{"formula": "Al5NiRu4", "sg": "No. 12", "case": "+3% uniaxial deformation along [010]", "xc": "DFT (r2SCAN)", "computed band-gap energy [eV]": 0.00}
{"formula": "Cd2Zr", "sg": "No. 141", "case": "(001)-plane biaxial strain: -2.25%", "xc": "DFT (r2SCAN)", "computed band-gap energy [eV]": 0.00}
{"formula": "C7H3F2N", "sg": "No. 11", "case": "at 4 GPa", "xc": "rVV10", "remark": "doubtful", "directionally averaged hole effective mass (harmonic mean) [m_0]": 2.254}
{"formula": "Pt2S2Se4Sn", "sg": "No. 164", "xc": "HSE06+D3(BJ)", "computed band-gap energy [eV]": 0.30}